When monoclinic ordered ScAl0.5In0.5O3 (space group P21/c) is calculated with N12 (remark: doubtful: the cell and its end members may not have kept one structure), the formation energy referenced to the Pnma phases of ScAlO3 and ScInO3 is 22.71 meV atom⁻¹.
We ran DFT-HSE06 on triclinic scandium copper oxide Sc3CuO6 (space group P-1) (with the lattice vectors of Gd3CuO6) and found that its calculated band-gap energy is 1.99 eV.
When orthorhombic AlBiInSb (space group Pmm2) (under biaxial strain of -2.4% in the (010) plane, other dimensions fixed) is calculated with DFT-PBEsol (remark: without LO-TO splitting), the top zone-centre optical mode is 306 1/cm.
When hexagonal Zr2InZn6 intermetallic (space group P6/mmm) is calculated with DFT-PBEsol, the V/N is 16.9 A^3/atom.
Experimentally, unstrained HfO2 (monoclinic, P21/c) has a band gap of 5.7 eV. When monoclinic HfO2 (sheared by +1.5% between the [100] and [010] axes) is calculated with HLE17, the calculated band-gap energy is 4.32 eV.
We ran DFT-HSE06 on monoclinic ordered LaTa0.5Nb0.5S4 (space group C2) and found that its ρ is 4.776 g/cc, its ⟨d_NN⟩ is 2.449 Å, its lattice parameter a is 8.152 Å, its b is 13.82 Å, its c lattice constant is 6.178 Å and its ∠(a, c) of the conventional cell is 126.1 degrees.
We ran DFT-HSE06 on monoclinic As3Ba3In2P (space group C2) (pressure: 1 GPa) and found that its calculated band-gap energy is 1.54 eV.
We ran DFT-r2SCAN on orthorhombic CaClCs2I3 (space group Immm) and found that its ρ is 3.679 g/cc, its ⟨d_NN⟩ is 3.218 Å, its lattice parameter a is 5.395 Å, its b is 6.141 Å, its c lattice constant is 19.67 Å and its average distance between each I atom and its closest neighbour is 3.132 Å.
We ran PBEsol+D3 on In2GaAlAs4 (space group R3m) and found that its V/N is 25.4 A^3/atom.
When wurtzite AsGa (space group P63mc) (-1% isotropic strain within the (11-20) plane) is calculated with MS1, the strain energy is 1.823 meV atom⁻¹ and the mean biaxial stress (tension positive) is -1.176 GPa.
We ran DFT-r2SCAN on InAl4NAs4 (space group Imm2) and found that its V/N is 20.5 A^3/atom.
In experiments on ZnTe (zincblende, F-43m), the density is 5.636 g/cm³. We ran DFT-r2SCAN on rhombohedral zinc telluride ZnTe (space group R3m) and found that its ρ is 5.607 g/cc, its ⟨d_NN⟩ is 2.646 Å, its lattice parameter a is 4.318 Å, its c lattice constant is 42.48 Å and its avg. NN distance at the Te site (4 neighbors) is 2.648 Å.
When half-Heusler GePtTi (space group F-43m) (pressure: 5 GPa) is calculated with HSE12s, the V/N is 16.8 A^3/atom.
We ran DFT (LDA) on zincblende MgTe and found that its maximum zone-centre phonon frequency ω_max of the modelled cell is 286.7 1/cm.
We ran HISS on monoclinic As3GaIn3N (space group Cm) (remark: doubtful: the cell and its end members may not have kept one structure) and found that its formation energy referenced to the Cm phases of Ga4NAs3 and In4NAs3 is 91.12 meV atom⁻¹.
When Pd7Zn (space group Fm-3m) is calculated with DFT-r2SCAN (remark: without LO-TO splitting), the top zone-centre optical mode is 238 1/cm.
When monoclinic As2BRb3 (space group C2/c) (sheared by +5.4% between the [001] and [010] axes) is calculated with HLE16, the calculated lowest direct band-gap energy E_dir is 2.492 eV.
When monoclinic Br3OW (space group C2/m) (+1% uniaxial deformation along [100]) is calculated with rVV10, the electronic density of states near the Fermi level (within about 0.2 eV) is 0.977 states/eV per atom.
We ran DFT-PBEsol on trigonal barium strontium niobium oxide Ba3SrNb2O9 (space group P-3m1) (-1.5% isotropic strain within the (10-10) plane) (remark: without LO-TO splitting) and found that its top zone-centre optical mode is 833 1/cm.
When Mn (space group R-3m) is calculated with PET-OMAD-S (machine-learned potential) (remark: without LO-TO splitting), the top zone-centre optical mode is 298 1/cm.
When rhombohedral F (space group R-3m) (pressure: 4.5 GPa) is calculated with r2SCAN+D3(BJ) (remark: doubtful), the calculated band-gap energy is 2.94 eV.
When monoclinic lead chloride PbCl2 (space group P21/m) is calculated with DFT-HSE06, the minimum distance from Pb to its nearest neighbors is 2.877 Å and the longest Pb bond length in the first coordination shell is 3.109 Å.
We ran DFT-PBEsol on monoclinic aluminum zinc tin nitride Al2ZnSnN4 (space group Pm) (with the lattice vectors of Sc2ZnSnN4) and found that its ⟨d_NN⟩ is 1.992 Å and its avg. NN distance at the Al site (4 neighbors) is 2.036 Å.
When rhombohedral LaYBi2 intermetallic (space group R-3m) (+1% isotropic strain within the (10-10) plane) is calculated with mBEEF, the electronic density of states near the Fermi level (within about 0.2 eV) is 0.123 states/eV per atom.